Simulation summary

Compound, System, Functional, Deformation energy of the sheet [eV]
one Ta atom on unsupported 1H-MoS₂ monolayer at 2% biaxial tensile strain with a closest pair of S vacancies split between the two faces, transition state for permeation through the layer, r²SCAN+rVV10, 3.67